Computed values

| formula | space group | system | theory | remark | result | measured |
|---|---|---|---|---|---|---|
| AlGaIn2O6 | P-6m2, No. 187 | biaxially strained by +1% in the (11-20) plane | DFT (PBEsol) | - | atomic volume 11.4 Å³ per atom | - |
| Cd4Mg2S3Se3 | P-3m1, No. 164 | - | DFT (PBE) | - | DOS near EF (about ±0.4 eV) 0.084 states/eV per atom | - |
| NbPSe10Ta2 | Pmm2, No. 25 | - | DFT (PBE) | - | DOS near EF (about ±0.4 eV) 0.493 states/eV per atom | - |
| CrO4Ta | Cmmm, No. 65 | biaxially strained by -2% in the (001) plane | DFT (PBE) | - | lowest q = 0 optical phonon frequency ν_opt (minus sign if imaginary) 16.95 cm^-1 | - |
| S3SeSnV | P3m1, No. 156 | - | DFT-LDA | doubtful: the average over energy may be far from the value at the Fermi level itself, and can even change the other way | DOS near EF (about ±0.2 eV) 0.296 states/eV per atom | - |
| ordered Hf0.25Zr0.75O2 | Pmm2, No. 25 | biaxially strained by +2.4% in the (100) plane | DFT (PBEsol) | - | average electron effective mass 0.84 mₑ | - |
| Hf2O8SiSn | Cmm2, No. 35 | biaxially strained by +0.75% in the (010) plane | DFT (PBE) | - | longest O–X distance (X = first-shell neighbor) 2.116 Å; perpendicular strain ε⊥ along the (010) normal -0.331 % | - |
| GeSSe | P3m1, No. 156 | - | PBE+D3(BJ) | - | DOS near EF (about ±0.2 eV) 0.213 states/eV per atom | - |
| ordered Nb0.5Ta0.5Si | Pmm2, No. 25 | - | DFT (PBE) | - | DOS near EF (about ±0.2 eV) 0.395 states/eV per atom; avg. Fermi velocity vF 6.587 10⁵ m/s | - |
| AlIn2Sb3 | C222, No. 21 | - | DFT-LDA | doubtful: it includes the strain energy of another functional's geometry | formation energy per atom -0.11 eV/atom | - |
| SnScSbTe4 | - | sheet | DFT (PBE) | doubtful | electron affinity χ 3.88 eV | - |
| HfO4Si | P-4m2, No. 115 | under an applied pressure of 20 GPa | GW (G₀W₀@PBE) | - | theoretical VBM–CBM gap 3.88 eV | HfO4Si (amorphous) at ambient pressure: band gap = 6.0 eV |
| ordered ZnS0.75Te0.25 | P3m1, No. 156 | - | MACE-MPA-0 (machine-learned potential) | - | bulk modulus B0 57 GPa | - |
| Mo2S2SeTe | P3m1 | - | DFT (PBE) | - | theoretical direct band gap 1.218 eV | - |
| AlBN2 | P-62m | - | r²SCAN+rVV10 | - | atomic volume 11.1 Å³ per atom | - |
| Cr3Ge | Pm-3n | +1% biaxial strain in the (001) plane | DFT (PBE) | - | mass per unit volume 7.768 g/cm^3; mean distance to the closest neighbouring atom 2.364 Å; minimum first-shell coordination distance d_min of Cr 2.279 Å; longest Cr–X distance (X = first-shell neighbor) 2.830 Å; perpendicular strain ε⊥ along the (001) normal -0.587 % | unstrained Cr3Ge (cubic, Pm-3n): density = 7.68 g/cm³ (theoretical) |